Simulation summary

r2SCAN predicts that tetragonal ZnHf2Sb3 (P-4m2) has a crystal density of 9.86 g/cm^3, an energy above the lowest-energy combination of other phases of 0 meV per atom, a cohesive energy of 4.09 eV/atom and a total density of states (TDOS) at E_F of 0.45 per eV per atom.

r2SCAN gives orthorhombic Lu2CaO4 (Pnma) a crystal density of 8.20 g/cm^3, an energy above the lowest-energy combination of other phases of 32 meV per atom and a cohesive energy of 6.80 eV/atom. As measured, Lu2CaO4 (Pnma) has a density of 8.09 g/cm³ (CaFe2O4 type, single crystal, X-ray diffraction).

r2SCAN+rVV10 gives orthorhombic ZnRb2O2 (Ibam) a crystal density of 4.85 g/cm^3, an energy above the lowest-energy combination of other phases of -15 meV per atom and a cohesive energy of 3.28 eV/atom.

HSEsol gives triclinic EuGe16Te31 (P1) a crystal density of 5.37 g/cm^3 and an energy above the lowest-energy combination of other phases of 55 meV per atom.

r2SCAN gives trigonal Au2Hf2N (P-3m1) a crystal density of 15.42 g/cm^3, an energy above the lowest-energy combination of other phases of 161 meV per atom, a cohesive energy of 5.84 eV/atom and a total density of states (TDOS) at E_F of 0.68 per eV per atom.

r2SCAN gives orthorhombic Co35NbY12B24 (Cmmm) a crystal density of 7.35 g/cm^3, a cohesive energy of 5.52 eV/atom and a total density of states (TDOS) at E_F of 0.343 per eV per atom.

r2SCAN gives hexagonal NiScAs (P63/mmc) a crystal density of 6.25 g/cm^3, an energy above the lowest-energy combination of other phases of 33 meV per atom, a cohesive energy of 4.91 eV/atom and a total density of states (TDOS) at E_F of 0.30 per eV per atom.

r2SCAN+rVV10 predicts that rock-salt ThN (Fm-3m) has a crystal density of 11.89 g/cm^3, a cohesive energy of 7.33 eV/atom and a total density of states (TDOS) at E_F of 0.504 per eV per atom. When ThN (Fm-3m) is measured, the density is 11.9 g/cm³ and the cohesive energy is 1426 kJ/mol (heats of formation).

r2SCAN+rVV10 gives monoclinic GeTe2 (P21/c) a crystal density of 5.36 g/cm^3, an energy above the lowest-energy combination of other phases of 26 meV per atom and a cohesive energy of 3.04 eV/atom.

r2SCAN gives wolframite-type TaScO4 a crystal density of 6.89 g/cm^3, an energy above the lowest-energy combination of other phases of -71 meV per atom and a cohesive energy of 7.37 eV/atom.

r2SCAN gives B3AsP2 (P3m1) a crystal density of 3.80 g/cm^3, an energy above the lowest-energy combination of other phases of 43 meV per atom and a cohesive energy of 5.03 eV/atom.

r2SCAN+rVV10 predicts that monoclinic ordered Gd2In0.5Al1.5TaO8 (P21) has a crystal density of 7.62 g/cm^3, an energy above the lowest-energy combination of other phases of 64 meV per atom and a cohesive energy of 6.96 eV/atom.